1. Hf5Sn3B4N4 (Cm, No. 8): GGA-PBEsol theoretical density 9.923 g/cm3, mean NN distance 2.147 angstrom, a 6.053 angstrom, b 6.053 angstrom, lattice parameter c 12.68 angstrom, cell angle beta (conventional cell) 103.7 deg
2. In6Al4P7NAs2 (Pm): r²SCAN theoretical density 4.278 g/cm3, mean NN distance 2.377 angstrom, a 6.938 angstrom, b 4.011 angstrom, lattice parameter c 16.58 angstrom, cell angle beta (conventional cell) 97.87 deg
3. Zr5TiN6 (P-6, No. 174): r²SCAN theoretical density 6.410 g/cm3, mean NN distance 2.192 angstrom, a 5.408 angstrom, lattice parameter c 6.013 angstrom, mean nearest-neighbour (NN) distance of titanium for a coordination number of 3 2.167 angstrom, mean nearest-neighbour (NN) distance of zirconium for a coordination number of 3 2.227 angstrom
4. Np2SO (P4/mmm, No. 123): GGA-PBEsol theoretical density 12.83 g/cm3, mean NN distance 2.563 angstrom, mean nearest-neighbour (NN) distance of sulfur for a coordination number of 6 2.566 angstrom, mean nearest-neighbour (NN) distance of oxygen for a coordination number of 6 2.566 angstrom
5. Zn6TeSe5 (C2): r²SCAN theoretical density 5.895 g/cm3, mean NN distance 2.508 angstrom, a 7.989 angstrom, b 18.38 angstrom, lattice parameter c 4.040 angstrom, cell angle beta (conventional cell) 119.7 deg
6. ordered Al0.5Ga1.5Se2Te0.5S0.5 (Pm, No. 6): HSE theoretical density 4.150 g/cm3, mean NN distance 2.379 angstrom, a 7.145 angstrom, b 7.170 angstrom, lattice parameter c 11.12 angstrom, cell angle beta (conventional cell) 90.26 deg
7. Nb3Cd2 (Fmmm, No. 69): r²SCAN theoretical density 8.703 g/cm3, mean NN distance 2.859 angstrom, mean nearest-neighbour (NN) distance of niobium for a coordination number of 8 2.856 angstrom
8. Al3GaBP5 (Cm, No. 8): r²SCAN theoretical density 2.840 g/cm3, mean NN distance 2.214 angstrom, a 19.49 angstrom, b 3.716 angstrom, lattice parameter c 5.307 angstrom, cell angle beta (conventional cell) 105.7 deg
9. Ba4Ag8SnBiAs6 (I-42m, No. 121): r²SCAN theoretical density 7.416 g/cm3, mean NN distance 2.851 angstrom, a 6.538 angstrom, lattice parameter c 22.94 angstrom, mean nearest-neighbour (NN) distance of bismuth for a coordination number of 4 2.889 angstrom, mean nearest-neighbour (NN) distance of tin for a coordination number of 4 2.778 angstrom
10. Rh2Ir5Pt (C222, No. 21): r²SCAN theoretical density 19.93 g/cm3, mean NN distance 2.695 angstrom, a 5.432 angstrom, b 7.688 angstrom, lattice parameter c 5.436 angstrom, mean nearest-neighbour (NN) distance of platinum for a coordination number of 12 2.724 angstrom
11. Zr4Ti4Cu3Ag (I4mm, No. 107): GGA-PBEsol theoretical density 6.857 g/cm3, mean NN distance 2.727 angstrom, a 4.796 angstrom, lattice parameter c 18.00 angstrom, mean nearest-neighbour (NN) distance of silver for a coordination number of 14 3.000 angstrom, mean nearest-neighbour (NN) distance of copper for a coordination number of 14 2.984 angstrom
12. ordered LaCuAs0.25P0.75 (Imm2, No. 44): r²SCAN theoretical density 6.647 g/cm3, mean NN distance 2.597 angstrom, a 4.052 angstrom, b 17.16 angstrom, lattice parameter c 7.026 angstrom, mean nearest-neighbour (NN) distance of phosphorus for a coordination number of 3 2.324 angstrom